Calculated properties

Formula & System & Functional & Remark & ΔE_seg for the most stable segregation site, bulk Mo substitutional reference (negative = attractive) [eV] \\
\hline
bcc Mo Σ11 (113)[1-10] symmetric tilt grain boundary containing Ru & area per solute atom of 0.99 nm² & GGA-PBEsol & the same calculation in r2SCAN missed its lab check & -1.01 \\
Fe at the coincidence interface of Mo(001) with TiN(001) & one solute atom per 0.79 nm², matched at 8:9 surface cells, rotated by 45°, TiN strained by -0.7% and -0.7% & GGA-PBEsol & not checked against measurements; an idealized interface, with no sites tried inside the TiN & -1.90 \\
Cr at the coincidence interface of Mo(110) with bcc Ta(110) & one solute atom per 0.63 nm², matched at 9:8 surface cells, rotated by 19.5°, Ta strained by 1.1% and 1.1% & RPBE & not checked against measurements; an idealized interface, with no sites tried inside the Ta; an atom of the conductor has entered the other material & -0.27 \\